Calculated properties

Task: estimate the r²SCAN result for Na₂MgSiO₄ (Pna2₁, No. 33).
Answer: Na root mean square displacement (1D RMSD) at 298 K 0.127 angstrom, Mg root mean square displacement (1D RMSD) at 298 K 0.086 angstrom, Si root mean square displacement (1D RMSD) at 298 K 0.077 angstrom and O root mean square displacement (1D RMSD) at 298 K 0.104 angstrom

Q: What does r²SCAN+rVV10 give for NH₄Al(CO₃)(OH)₂ (Pnma, No. 62)?
A: The N root mean square displacement (1D RMSD) at 298 K is 0.123 angstrom, the H root mean square displacement (1D RMSD) at 298 K is 0.171 angstrom, the Al root mean square displacement (1D RMSD) at 298 K is 0.094 angstrom, the C root mean square displacement (1D RMSD) at 298 K is 0.100 angstrom and the O root mean square displacement (1D RMSD) at 298 K is 0.111 angstrom.

Task: estimate the r²SCAN+rVV10 result for the aluminum chromium sulfide AlCrS₃ (Cmc2₁, No. 36).
Answer: Al root mean square displacement (1D RMSD) at 298 K 0.092 angstrom, Cr root mean square displacement (1D RMSD) at 298 K 0.079 angstrom and S root mean square displacement (1D RMSD) at 298 K 0.088 angstrom

Q: What does r²SCAN give for the scandium tin oxide Sc₃SnO (P4/mbm, No. 127)?
A: The Sc root mean square displacement (1D RMSD) at 298 K is 0.084 angstrom, the Sn root mean square displacement (1D RMSD) at 298 K is 0.088 angstrom and the O root mean square displacement (1D RMSD) at 298 K is 0.083 angstrom.

Q: What does r²SCAN give for Sr5NbN5 (Pbcm)?
A: The Sr root mean square displacement (1D RMSD) at 298 K is 0.089 angstrom, the Nb root mean square displacement (1D RMSD) at 298 K is 0.067 angstrom and the N root mean square displacement (1D RMSD) at 298 K is 0.099 angstrom.

Task: estimate the r²SCAN+U result for aeschynite-type YCrWO₆.
Answer: Y root mean square displacement (1D RMSD) at 298 K 0.062 angstrom, Cr root mean square displacement (1D RMSD) at 298 K 0.055 angstrom, W root mean square displacement (1D RMSD) at 298 K 0.050 angstrom and O root mean square displacement (1D RMSD) at 298 K 0.070 angstrom

Q: What does r²SCAN give for CaHfWO6 (P-31c)?
A: The Ca root mean square displacement (1D RMSD) at 298 K is 0.089 angstrom, the Hf root mean square displacement (1D RMSD) at 298 K is 0.084 angstrom, the W root mean square displacement (1D RMSD) at 298 K is 0.074 angstrom and the O root mean square displacement (1D RMSD) at 298 K is 0.088 angstrom.

Q: What does r²SCAN give for GeIrTe (P2₁/c, No. 14)?
A: The Ge root mean square displacement (1D RMSD) at 298 K is 0.065 angstrom, the Ir root mean square displacement (1D RMSD) at 298 K is 0.055 angstrom and the Te root mean square displacement (1D RMSD) at 298 K is 0.061 angstrom.

Task: estimate the r²SCAN+U result for Fe₄O₃F₅ (Cmcm, No. 63).
Answer: Fe root mean square displacement (1D RMSD) at 298 K 0.073 angstrom, O root mean square displacement (1D RMSD) at 298 K 0.083 angstrom and F root mean square displacement (1D RMSD) at 298 K 0.096 angstrom

Task: estimate the r²SCAN result for Hf2ZrN2 (R-3m).
Answer: Hf root mean square displacement (1D RMSD) at 298 K 0.053 angstrom, Zr root mean square displacement (1D RMSD) at 298 K 0.052 angstrom and N root mean square displacement (1D RMSD) at 298 K 0.062 angstrom

Q: What does r²SCAN give for orthorhombic-I ZrO₂ (Pbca, No. 61)?
A: The Zr root mean square displacement (1D RMSD) at 298 K is 0.054 angstrom and the O root mean square displacement (1D RMSD) at 298 K is 0.073 angstrom.

Task: estimate the r²SCAN result for Mn₆FeCo intermetallic (P4/mmm, No. 123).
Answer: Mn root mean square displacement (1D RMSD) at 298 K 0.073 angstrom, Fe root mean square displacement (1D RMSD) at 298 K 0.067 angstrom and Co root mean square displacement (1D RMSD) at 298 K 0.067 angstrom

Task: estimate the r²SCAN+rVV10 result for the barium aluminum sulfide BaAl₂S₄ (I422, No. 97).
Answer: Ba root mean square displacement (1D RMSD) at 298 K 0.114 angstrom, Al root mean square displacement (1D RMSD) at 298 K 0.102 angstrom and S root mean square displacement (1D RMSD) at 298 K 0.108 angstrom

Task: estimate the r²SCAN result for Rb3Sn2(SO4)2Cl3 (C2/m).
Answer: Rb root mean square displacement (1D RMSD) at 298 K 0.164 angstrom, Sn root mean square displacement (1D RMSD) at 298 K 0.151 angstrom, S root mean square displacement (1D RMSD) at 298 K 0.127 angstrom, Cl root mean square displacement (1D RMSD) at 298 K 0.193 angstrom and O root mean square displacement (1D RMSD) at 298 K 0.158 angstrom

Task: estimate the r²SCAN result for Ta₆Zn₇ intermetallic (R3̄m, No. 166).
Answer: Ta root mean square displacement (1D RMSD) at 298 K 0.058 angstrom and Zn root mean square displacement (1D RMSD) at 298 K 0.069 angstrom

Q: What does r²SCAN give for tetragonal LaFeAsO?
A: The La root mean square displacement (1D RMSD) at 298 K is 0.076 angstrom, the Fe root mean square displacement (1D RMSD) at 298 K is 0.090 angstrom, the As root mean square displacement (1D RMSD) at 298 K is 0.086 angstrom and the O root mean square displacement (1D RMSD) at 298 K is 0.084 angstrom.